First-principles data

Calculations on Sr2PtCd3Al4 in P-4m2 with r2SCAN+SOC (remark: doubtful) yield a density of states N(E) averaged over approximately EF ± 0.4 eV of 0.401 states/eV per atom.

Calculations on MgHf4InC2 in P-6m2 with HISS yield a density of states N(E) averaged over approximately EF ± 0.4 eV of 0.315 states/eV per atom.

With r2SCAN meta-GGA, we obtain for Sc2PdAg in Fm-3m a density of states N(E) averaged over approximately EF ± 0.4 eV of 0.728 states/eV per atom.

With r2SCAN+SOC, we obtain for a neutral Ti vacancy (V_Ti) (13-fold site) in HfTi3N in Pmn21 (30-atom supercell) a density of states N(E) averaged over approximately EF ± 0.4 eV of 0.805 states/eV per atom.

Calculations on a Mn-for-Co substitution (Mn_Co) in Fe9Co2Pt in P4/mmm (substituted fraction x = 1/4) with HSE03 yield a density of states N(E) averaged over approximately EF ± 0.4 eV of 0.384 states/eV per atom, an electron spin polarization in an energy window around EF of -48.02 %, a total spin magnetic moment of the cell of 61.75 μB and a maximum site-projected spin moment of 3.527 μB.

With DFT (PBEsol), we obtain for neutral interstitial Sc (Sc_i) in Sc5CSe4 in I4/m (30-atom supercell) a density of states N(E) averaged over approximately EF ± 0.4 eV of 0.479 states/eV per atom.

Calculations on a neutral Y vacancy (V_Y) (site 2 of 2) in Y2Au2Sn in P42/mnm (40-atom supercell) with DFT (PBEsol) (remark: doubtful: this method may have relaxed the cell to another structure than the given one) yield a density of states N(E) averaged over approximately EF ± 0.4 eV of 0.508 states/eV per atom.

With DFT-LDA, we obtain for MgCu2SbS4 in I-42m a density of states N(E) averaged over approximately EF ± 0.4 eV of 0.323 states/eV per atom.

Calculations on TiV5Pd3 in Fmm2 with HSEsol yield a density of states N(E) averaged over approximately EF ± 0.4 eV of 0.920 states/eV per atom.

With r2SCAN meta-GGA, we obtain for a neutral Ga-on-Mn antisite (Ga_Mn) (11-fold site) in Mn3Ga4 in R-3m (28-atom supercell) a density of states N(E) averaged over approximately EF ± 0.4 eV of 0.486 states/eV per atom, an electron spin polarization in an energy window around EF of -27.36 %, a total spin magnetic moment of the cell of 31.6 μB and a maximum site-projected spin moment of 3.296 μB.

Calculations on a neutral Al-on-Ni antisite (Al_Ni) (next to 3 Al, 3 Ni and 6 Pt) in Pt4Ni3Al2 in C2/m (36-atom supercell) with HISS yield a density of states N(E) averaged over approximately EF ± 0.4 eV of 0.450 states/eV per atom.

With BEEF-vdW, we obtain for a Pb-for-Si substitution (Pb_Si) (next to 4 C) in ordered SnSi1.5Ge1.5C in I-4m2 (substituted fraction x = 1/15) a density of states N(E) averaged over approximately EF ± 0.4 eV of 0.152 states/eV per atom.